DFT results

ZnLi3Rh8Ge4 [I4/mmm, tetragonal] was studied in MACE-MPA-0 (machine-learned potential), where its volume equals 13.4 Å³ per atom.

Pb2SBr2 [R-3m, rhombohedral] was studied in rev-vdW-DF2, where its mean electron effective mass equals 0.29 electron masses.

GaNi2Pt [I-4m2, tetragonal] was studied in GGA-PBEsol, where its volume equals 12.3 Å³ per atom.

Within r²SCAN, ordered In0.4Ga0.6As0.8Sb0.2 [R3m, rhombohedral] is found to have a formation energy of -0.35 eV per atom.

Within r²SCAN+D3(BJ), C8H26Al2N4 [P-1, triclinic] (remark: doubtful: the cell isn't fully relaxed) is found to have a volume of 8.2 Å³ per atom.

Within r²SCAN, CuV11 [Immm, orthorhombic] is found to have a volume of 13.1 Å³ per atom.

B4N2PAs [Cm, monoclinic] was studied in PET-OMat-S (machine-learned potential), where its formation energy equals -0.13 eV per atom.

Within AM05, CaLaAgS2Se [Cmcm] is found to have a theoretical band gap of 1.67 eV.

Mo3Mg [Pm-3n] was studied in PET-OMat-S (machine-learned potential), where its volume equals 15.9 Å³ per atom.

Within PET-OMat-S (machine-learned potential), FeRbCs2F6 [I4/m, tetragonal] is found to have a volume of 20.6 Å³ per atom.

Within PBEsol+DMFT, NiHf4As [P4/mcc, tetragonal] is found to have a theoretical band gap of 0.00 eV.

Within HSE, Cd3BeS4 [I-42m, tetragonal] (uniaxial strain ε = +1% along [110]) is found to have a theoretical band gap of 2.70 eV.